According to PET-OMAD-S (machine-learned potential), Ba2PSbS6 (space group Fm-3m, #225) has an incompressibility of 67 GPa.
According to PET-MAD-S 1.6 (machine-learned potential), ordered ZnTe0.75Se0.25 (space group P-43m, #215) has an incompressibility of 49 GPa.
At the DFT-PBE level, V6PtSi (space group Pm-3, #200) shows an incompressibility of 210 GPa.
At the MACE-MPA-0 (machine-learned potential) level, Hf3MoC2N2 (space group P4mm) shows an incompressibility of 282 GPa.
At the PBE+D3(BJ) level, Se (space group Pm-3m) (started as R-3m) shows an incompressibility of 79 GPa. Experiment gives Se (phase not stated) a bulk modulus of 9.1 GPa (measurement temperature between 1 and 300 K).
At the PET-OMAD-S (machine-learned potential) level, W2CrO9 (space group Cmmm, #65) shows an incompressibility of 174 GPa.
At the SevenNet-l3i5 (machine-learned potential) level, NbV2W3 (space group Cmmm, #65) shows an incompressibility of 268 GPa.
According to DFT-PBEsol, In3P2As (space group Imm2) has an incompressibility of 63 GPa.
At the PET-OMat-S (machine-learned potential) level, Sc2TiNbAg4 (space group Pmm2) shows an incompressibility of 94 GPa.
At the EAM (force field) level, PdNi (space group Imma, #74) shows an incompressibility of 155 GPa.
According to optB88-vdW, ReSTe (space group R3m, #160) has an incompressibility of 46 GPa.
According to SevenNet-0 (machine-learned potential), Mo2Rh2Cu (space group I4mm) has an incompressibility of 214 GPa.
At the DFT-PBEsol level, TiRuTe (space group F-43m, #216) shows an incompressibility of 163 GPa.
At the MACE-MPA-0 (machine-learned potential) level, CrMoB2 (space group I-4m2, #119) shows an incompressibility of 311 GPa.
According to DFT-PBE, D023 hafnium trialuminide has an incompressibility of 105 GPa.
At the PET-OMAD-S (machine-learned potential) level, Sc2CS (space group P3m1) shows an incompressibility of 81 GPa.